Calculated properties

crystal; symmetry; system; method; remark; substitutional energy [eV]
La2Sc; R32; Ca(La) (next to 6 La and 6 Sc), 1 out of 16; r2SCAN meta-GGA; -; 0.40
In2Ga2N3As; R3m; Pb(In) (4-fold site), 1 out of 8; r2SCAN meta-GGA; -; 2.21
Hf5Si3; P63/mcm; W substituting for Si, 1 in 12; HSE06 hybrid DFT; -; 3.48
Sc5Si2Te; Fmmm; I substituting for Te, 1 in 4; MS0; doubtful: it includes the strain energy of another functional's geometry; 1.56
Pt6AuGa; P4/mmm; Li(Au), 1 out of 4; DFT (PBEsol); -; -1.64
ZrTiTa2Si8; Pmm2; Mn(Ti), 1 out of 4; r2SCAN+rVV10; doubtful: it includes the strain energy of another functional's geometry; 1.89
K2HgTe2; Ibam; Se substituting for Te, 1 in 12; SevenNet-0 (machine-learned potential); -; -0.18
ordered Hg0.5Zn0.5Se; P-4m2; Al(Zn), 1 out of 8; r2SCAN meta-GGA; -; 0.21